In3Al2As5 [Imm2], (100) surface, 6.3 Å film by PBE+D3 => electron affinity 4.6 eV
CuPtAg [P3m1, #156], Au dopant on a Pt site, 11.1% Au substitution by GGA-PBEsol => density of electronic states g(E) within roughly 0.4 eV on either side of the Fermi level 0.384 states/eV per atom
Sn4Cu [Ccce, #68] by AM05 (remark: doubtful) => density of electronic states g(E) within roughly 0.2 eV on either side of the Fermi level 0.417 states/eV per atom
AlTi4Si4Ge3 [C2, #5] by SCAN => density of electronic states g(E) within roughly 0.4 eV on either side of the Fermi level 0.419 states/eV per atom
ZrHfBe10 [P6/mmm, #191], neutral Be-site vacancy (site 3 of 3), 36-atom cell, chemical potentials of the pure elements by PET-OMAD-S (machine-learned potential) => formation energy 2.1 eV
Sn2SeTe(11-20) surface [R-3m, #166], 10.8 Å thick by GGA-PBEsol (remark: doubtful) => workfunction 4.4 eV
TaTiSi4 [P2/c, #13] by r²SCAN => calculated energy gap 0.0 eV
La2Li2KCs3Cl12 [P-4m2, #115] by GGA-PBE => volume per atom 31 Å³/atom
ε-SnAg3(100) surface, 9.5 Å thick by vdW-DF-C09 => workfunction 4.5 eV
InLiO2(11-20) surface [R-3m, #166], 4.8 Å thick by MACE-MPA-0 (machine-learned potential) => surface energy γ 1.4 J/m^2
ZrMg2O4 [Imma, #74], neutral O-site vacancy (next to 2 Mg and 2 Zr), 28-atom cell, chemical potentials of the pure elements by r²SCAN (remark: doubtful: it includes the strain energy of another functional's geometry) => formation energy 7.2 eV
TiKS2(11-20) surface [R-3m, #166], 3.7 Å thick by GGA-PBE => ⟨dNN⟩ 2.603 angstrom, distance between the top and bottom atomic planes of the slab 2.515 angstrom, shortest interatomic distance 2.361 angstrom
MoW3S4Se4 [P3m1, #156], As dopant on a S site (site 3 of 4), 1 in every 12 substituted by PBE+D3(BJ) => unit-cell edge length a 3.225 angstrom, cell parameter along the c axis 24.72 angstrom, mean dopant-site bond length (CN = 3) 2.538 angstrom, relative change in mean atomic volume -0.104 %
TiWTa4Al18 [Cmmm] by rev-vdW-DF2 (remark: doubtful: it includes the strain energy of another functional's geometry) => formation energy -0.3 eV per atom
GeSiCSn(11-20) surface [P3m1, #156], 3.7 Å thick by rev-vdW-DF2 (remark: doubtful: it includes the strain energy of another functional's geometry) => surface energy γ 0.9 J/m^2
Zn2Hg2BeTe5 [R3m, #160] by PET-MAD-S 1.6+D3(BJ) (machine-learned potential) => formation energy -0.3 eV per atom